compound	space group	theory	valence-band spin splitting [meV]	α (VB spin splitting) [eV Å]	conduction-band spin splitting [meV]	SOC-induced spin-splitting parameter α (conduction band) [eV Å]
SrNi(PO4)2	C2/m	r2SCAN with spin–orbit coupling	0.00	0.00	0.00	0.00